cubic dimagnesium silicide was studied in DFT-PBE, where its Poisson's ratio (Hill average) equals 0.172, its longitudinal speed of sound in a polycrystal equals 7.649 km/s, its transverse speed of sound in a polycrystal equals 4.813 km/s and its elastic Debye temperature equals 567.8 K. Measurements on it find a Poisson's ratio of 0.18 and a Debye temperature of 398 K.
trigonal magnesium manganese oxide (MgMn<sub>4</sub>O<sub>5</sub>) [P3m1, trigonal] was studied in PBE+U, where its volume equals 13.7 Å³/atom.
Within DFT-PBEsol, tetragonal CoAgAl<sub>2</sub> intermetallic [P4/mmm, tetragonal] is found to have a density of 6.702 g/cm³, a mean distance to the nearest neighbour of 2.545 Å, a lattice constant a of 2.858 Å, a lattice constant c of 6.696 Å and a mean distance from the Ag site to its 14 nearest neighbours of 2.901 Å.
hexagonal Ta<sub>2</sub>Sn intermetallic [P6<sub>3</sub>/mmc, hexagonal] was studied in SCAN, where its volume equals 18.5 Å³/atom.